[r2SCAN+rVV10 shifted to the HSE06 gap] K3Bi2NpTe6 [C2/m]: static refractive index n(0) = 2.83, ε_inf = 8.00, real refractive index (589 nm) = 3.20, long-wavelength Δn = 0.256, birefringence (λ = 589 nm) = 0.421, threshold energy for direct absorption of 1 per micrometer = 2.62 eV
[r2SCAN shifted to the HSE06 gap] triclinic Hg₂CdO₆Se [P1̄]: static refractive index n(0) = 1.96, ε_inf = 3.82, real refractive index (589 nm) = 2.00, long-wavelength Δn = 0.175, birefringence (λ = 589 nm) = 0.192, threshold energy for direct absorption of 1 per micrometer = 3.62 eV
[r2SCAN shifted to the HSE06 gap] Sc2Se3 [P-1]: static refractive index n(0) = 2.79, ε_inf = 7.79, real refractive index (589 nm) = 3.22, long-wavelength Δn = 0.051, birefringence (λ = 589 nm) = 0.056, threshold energy for direct absorption of 1 per micrometer = 2.38 eV
[r2SCAN shifted to the HSE06 gap] orthorhombic AgTmSe₂ [P2₁2₁2₁]: static refractive index n(0) = 2.70, ε_inf = 7.30, real refractive index (589 nm) = 2.97, long-wavelength Δn = 0.096, birefringence (λ = 589 nm) = 0.108, threshold energy for direct absorption of 1 per micrometer = 2.72 eV